Simulation summary

With r2SCAN meta-GGA, we obtain for Hf0.5Zr0.5O2 (polar orthorhombic, No. 29) doped with Y and Nb on 12.5% and 12.5% of the cation sites respectively (zero stress, single Hf12Zr12Y4Nb4O64 SQS, homogeneous polarization switching via the tetragonal phase) (remark: not checked against measurements) a barrier height for polarization switching of 31.1 meV per formula unit, an E_reversed − E_initial (dopants fixed in place) of -4.1 meV per formula unit and a ½ΔP on switching, c-axis component of 50.2 μC cm⁻².
Calculations on Si on N's site in beta-Si3N4 [P63/m] (charge +2, spin 1/2, on the N site with 3 Si at a mean 1.73 Å, about C1 symmetry, nucleus: Si with 3 N at 1.69 to 1.72 Å and 1 Si at 2.21 Å, 2.21 Å from the atom with the most spin) with r²SCAN on HSE06 geometries (remark: the isotropic part lacks core polarization) yield a ²⁹Si a_iso of -18.3 MHz and an anisotropic part b of the silicon-29 hyperfine interaction (where A∥ = a + 2b) of -3.77 MHz.
With r²SCAN+rVV10, we obtain for wurtzite GaN with Si on 6.25% of the cation sites and compensating vacancies on 2.08% of the cation sites (stress-free, one quasi-random Ga44Si3N48 cell, lowest unconstrained path found for polarization reversal in 48 formula units) (remark: not checked against measurements) a barrier height for polarization switching of 97.8 meV per formula unit.
With HSE06 hybrid DFT, we obtain for diffusion of the interstitial H along the Σ5 (310)[001] symmetric tilt grain boundary in diamond-cubic Si (net charge 0 e) (remark: not checked against measurements) an E_m along [001] of 0.65 eV, an E_m along [1-30] of 0.55 eV, an excess migration barrier over bulk for the easiest direction of 0.15 eV and a migration barrier in the easiest direction minus the bulk's, plus the segregation energy of -0.36 eV.
Calculations on the gas-phase dissociative electron attachment e⁻ + SiH3(CH2tBu) → SiH2(CH2tBu) + H⁻ with B2GP-PLYP-D3(BJ)//ωB97X-D3(BJ) (remark: not checked against measurements) yield a thermodynamic threshold energy at 0 K of 3.31 eV.
Calculations on the process SnOF2(g) + e⁻ → SnF2(g) + O⁺(g) + 2e⁻ with r²SCAN-D4//ωB97X-D3(BJ) (remark: not checked against measurements) yield a thermodynamic threshold energy at 0 K of 15.77 eV.
Calculations on TiSi2 thermal ALD (TiCl4 → Si2Cl6 → H2) on Si-terminated C54-TiSi2(111) (doses: 10 Pa for 2 s then 100 Pa for 10 s then 100 Pa for 10 s, with 5 s purges) with a mean-field microkinetic model on r²SCAN+rVV10//rev-vdW-DF2 (worse than guessing on published processes) (remark: this model missed its lab check; saturation is unsure, as dense layers rebuild the surface; no growth of TiSi2; that may be false, as this functional puts deposition too far uphill; not yet steady) yield a net Si growth per cycle at 200 °C of 0.0054 atoms/nm² and a net Ti growth per cycle at 200 °C of 0.00 atoms/nm².
With rev-vdW-DF2, we obtain for adsorbed CHCHCO on Rh(211) a net Bader charge of the adsorbate of -0.57 e, a work-function difference between the surface with and without the adsorbate, one adsorbate per 1.07 nm² of -0.25 eV and a harmonic ν_max of the adsorbate of 2999 cm^-1.
Calculations on the reaction [C4H9N]H* + HfCp(NMe2)3 → [C4H9N]Hf(C5H5)(NMe2)2* + HNMe2 (HfCp(NMe2)3 = (cyclopentadienyl)tris(dimethylamido)hafnium) at a full inhibitor layer of butylamine (bound by BuNH2 → C4H10N* + ½ H2; 2.5 per nm²) on clean (0001) surface of ruthenium (simulation cell cross-section 1.57 nm²) with optB88-vdW//r²SCAN+rVV10 (remark: not checked against measurements) yield a reaction energy before product desorption, relative to the separated reactants of -0.36 eV.
Calculations on Mo–O bond cleavage in MoO2(OH)-OMoO2OH (a cluster model of MoO3) by H3PO4 in aqueous solution (explicit solvation by 3 further H2O, 1 mol dm⁻³ etchant, mechanism in which the metal first coordinates the new ligand) with ωB97M-V/C-PCM//B3LYP-D4 (remark: this method missed its lab check; includes the metal's uptake of water; the metal may hold too few waters; forms with a further bridge, which can be much lower, were left out) yield a Gibbs energy change ΔG for forming the prereaction complex from the separated reactants at 25 °C of 9.0 kJ mol⁻¹, a first transition-state free energy referenced to the reactants at infinite separation (molybdenum–oxygen bond formation, 25 °C) of 27.2 kJ mol⁻¹, an intermediate free energy referenced to the free reactants (bond not yet broken, entering group other than water bonded to the metal, 25 °C) of 19.6 kJ mol⁻¹, a Gibbs free energy change ΔG on going from the separated reactants to the second TS (Mo–O scission) at 25 °C of 20.6 kJ mol⁻¹ and a ΔG_PC relative to isolated reactants (T = 25 °C) of 18.8 kJ mol⁻¹.
With r²SCAN+rVV10//rev-vdW-DF2, we obtain for Al(CH3)2Cl* dissociation into Al(CH3)Cl* and CH3* on the Al/Rh-terminated RhAl(110) surface (remark: this method puts whole depositions too far uphill) a surface reaction energy ΔE, each adsorbate in its own cell of -0.18 eV.
With rev-vdW-DF2//r²SCAN+rVV10, we obtain for AlEt3 adsorbed on bare InP(110) (0.68 intact molecules per nm²) (remark: the same calculation in r2SCAN+rVV10 missed its lab check; counts from the monomer, though the vapour can be largely dimers) an adsorbate binding energy E_b (more negative = stronger binding) of -1.49 eV.
Calculations on the reaction Mo(CO)6 → Mo(CO)5* + CO (neutral ligand's displacement) on hydroxylated α-cristobalite SiO2(101) with 4.9 single silanols per nm² (periodic surface cell, 1.63 nm²) with transition-state theory on RPBE//r²SCAN+rVV10 (remark: not checked against measurements) yield a log10 of the rate in s⁻¹ per unoccupied site for gas-phase reactant at 1 Torr crossing the barrier at 100 °C of -24.1, a log10 of the rate in s⁻¹ per unoccupied site for gas-phase reactant at 1 Torr crossing the barrier at 200 °C of -18.8, a log10 of the rate in s⁻¹ per unoccupied site for gas-phase reactant at 1 Torr crossing the barrier at 300 °C of -15.3 and a log10 of the rate in s⁻¹ per unoccupied site for gas-phase reactant at 1 Torr crossing the barrier at 400 °C of -12.8.
Calculations on the anatase modification of TiO2 ((001) film strained 50% of the way to the lattice of SrRuO3, space group I41/amd, the ideal anatase cell's axes a ≤ b) with PBEsol on r²SCAN+rVV10 geometries (remark: not checked against measurements) yield an average BEC of Ti along a of 6.50 e, an average Born effective charge of Ti along the b axis of 6.50 e, a mean Born effective charge Z*_cc of Ti of 5.87 e, an average BEC of O along a of -3.25 e, an average Born effective charge of O along the b axis of -3.25 e and a mean Born effective charge Z*_cc of O of -2.93 e.
Calculations on the first intermediate in the aqueous cleavage of the Ge-Si bond of Ge(SiH3)(OH)2-SiH3 (a cluster model of SiGe) by HF2⁻ (no further explicit waters, etchant at 1 mol/L, associative path; at this point: adduct) with B3LYP-D4/C-PCM yield a r(Ge–Si_leaving) of 2.395 Å, an interatomic distance between Ge and F in the new bond of 1.995 Å and an entering group–reaction centre–leaving group bond angle of 87 degrees.
With DD-PBE0, we obtain for a single O2 molecule in an interstitial position in amorphous 1:2 In-Zn oxide (void-adjacent site where it sits as triplet O2 in charge state 0, neither O bonded to a metal) (remark: a learned potential made the glass; not checked against measurements, and a related check on crystals missed; one site in one model) an effective electron correlation energy (U) of -0.18 eV.
With r²SCAN ΔSCF on HSE06 geometries, we obtain for a Si atom (bonded to 4 Si at 2.32 to 2.37 Å; 3.2 Å from the defect's centre; 7.9 Å into the Si from the interface) at interstitial H (charge +1; 8.3 Å into the Si from the interface) in a stack of Si3N4-covered Si(001) (remark: atoms' shifts narrowly missed their lab check; one small model of the interface; the frozen core made Si's shifts 12% too large in test molecules) a ΔE_B(Si 2p) relative to the same atom in the defect-free system of 0.42 eV.
Calculations on a shorted MIM capacitor with a wurtzite AlN(0001) dielectric and Pd(111) electrodes (8 cation layers, mismatch taken up by straining the fcc Pd, abrupt interfaces, no domain walls, layers counted from the electrode the polarization points away from) with r²SCAN+rVV10 (remark: not checked against measurements) yield an out-of-plane polar displacement of cations relative to anions in cation layer 1 of 0.52 Å, an out-of-plane polar displacement of cations relative to anions in cation layer 2 of 0.58 Å, an out-of-plane polar displacement of cations relative to anions in cation layer 3 of 0.58 Å, an out-of-plane polar displacement of cations relative to anions in cation layer 4 of 0.58 Å, an out-of-plane polar displacement of cations relative to anions in cation layer 5 of 0.58 Å and an out-of-plane polar displacement of cations relative to anions in cation layer 6 of 0.58 Å.
Calculations on an O atom (bonded to 2 Ga and 1 Zn; 3.74 Å from the defect) at an O vacancy holding one H (charge +1; as H on metal; the missing O was bonded to 2 Ga and 1 Zn; nearest metals Ga at 1.8 Å, Zn at 1.8 Å, Ga at 2.9 Å, Zn at 3.8 Å and Ga at 3.9 Å) in amorphous InGaZnO4 with r2SCAN meta-GGA (remark: such values missed their lab check; a learned potential made the glass) yield a nuclear quadrupole coupling constant C_Q of ¹⁷O of 4.48 MHz and an EFG asymmetry parameter η of 0.81.
Calculations on the gas-phase dissociation InH(OH)2 → InH(OH) + OH with ωB97M-V//ωB97X-D3(BJ) (remark: not checked against measurements) yield a bond dissociation energy at 0 K of 3.75 eV.
Calculations on a free-standing (-101) slab of monoclinic (P21/c) Hf0.5Zr0.5O2 with 8 cation layers (alternating planes of hafnium and zirconium, uptake of 3 HCl per 35 Å² cell on each face) with one-shot HSE06 on r²SCAN+rVV10 orbitals and geometries (remark: not checked against measurements) yield a surface energy per unit area (mean of both faces, relative to the crystal and free HCl at 0 K) of -0.2 J/m2, a relative energy ΔE taking the bulk m-phase (P21/c) and isolated HCl at 0 K as zero of -42.1 meV per cation and an adsorption energy per HCl relative to the bare film (negative if favorable) of -1.143 eV.
Calculations on gaseous RuCl2(OH) (name: dichloro(hydroxo)ruthenium) with ωB97M-V without VV10//ωB97X-D3(BJ) (remark: a ground state's spin is unsure) yield a dipole moment of 2.00 D.
Calculations on the aqueous cleavage of the Si-O bond of Si(OH)2F-OSiH3 (a cluster model of SiO2) by water (3 further explicit waters, in pure water, associative path) with PBE0-D3(BJ)/SMD//B3LYP-D4 (remark: this method missed its lab check) yield a Gibbs free energy barrier at 25 °C (largest rise from the reactants or any preceding minimum) of 53.8 kJ mol⁻¹ and a log10 of the pseudo-first-order Eyring rate constant per bond in s⁻¹ at 25 °C in pure water of 3.4.
Calculations on an O atom (bonded to 3 Ga; 2.67 Å from the defect) (the lower in shift of 2 such) at an O vacancy holding two H (charge 0; as two H on metals; the missing O was bonded to 3 Ga; nearest metals Ga at 1.8 Å, Ga at 1.8 Å, Ga at 2.5 Å, Ga at 3.1 Å and Ga at 3.5 Å) in amorphous form of Ga2O3 with r2SCAN meta-GGA (remark: not checked against measurements; a learned potential made the glass; with the core hole its sign may differ) yield an initial-state oxygen 1s core-electron binding energy minus its mean value in the film without defects of -0.36 eV and an O 1s BE shift (initial state only, same atom, defective minus pristine) of -0.57 eV.